Calculated properties

Nb₂Ir₂GaSb [I4̄2d] by r²SCAN -> bulk modulus 191 GPa
Ta₄GaC₂P [P6̄m2] by r²SCAN -> bulk modulus 222 GPa
C10H16Cl4N6Pd [P-1] by r2SCAN+rVV10 shifted to the HSE06 gap -> refractive index at long wavelengths 1.86, electronic permittivity 3.45, refractive index at 589 nm 1.93, birefringence at long wavelengths 0.329, birefringence at 589 nm 0.383, onset of direct absorption at 1 per μm 2.56 eV
Hf₄Cu₂S [C2/m] by r²SCAN -> formation energy -0.53 eV/atom
RaMgPH [P3m1] by HSE06 -> calculated least direct gap 3.01 eV, calculated band gap with spin-orbit coupling 2.65 eV, calculated least direct gap with spin-orbit coupling 2.92 eV
TiFe₂Pt₃ [Pmmm] by r²SCAN -> nearest neighbours (Fe–Fe) 2.56 Å, nearest neighbours (Fe–Pt) 2.67 Å, nearest neighbours (Pt–Pt) 2.71 Å, nearest neighbours (Ti–Pt) 2.73 Å
NiIrGa₂ [P4/mmm] by r²SCAN -> states at the Fermi level 0.33 per eV per atom
Ce₃MgAlS₇ [P6₃] by r²SCAN -> log moment slope with log volume 0.12, hydrostatic bulk modulus 56.4 GPa